Simulation summary

| compound | symmetry | case | method | result | experimental value |
|---|---|---|---|---|---|
| Bi4GeSe7 | P-3m1, #164 | - | r2SCAN+rVV10 | density 7.24 g/cm³; energy above competing phases 16 meV/atom; cohesive energy 3.14 eV/atom | - |
| HgPb7 | Fm-3m, #225 | - | r2SCAN+rVV10 | density 11.62 g/cm³; energy above competing phases 9 meV/atom; cohesive energy 2.80 eV/atom; states at Fermi level 0.40 per eV per atom | - |
| chromium aluminium carbide MAX phase | - | spin polarization neglected | r2SCAN | density 5.45 g/cm³; cohesive energy 4.61 eV/atom; states at Fermi level 0.673 per eV per atom | Cr2AlC (P63/mmc): density 5.1 g/cm³ |
| Cs6K7 | P6_3/mmc, #194 | - | r2SCAN+rVV10 | density 1.45 g/cm³; energy above competing phases 2 meV/atom; cohesive energy 0.86 eV/atom; states at Fermi level 0.89 per eV per atom | - |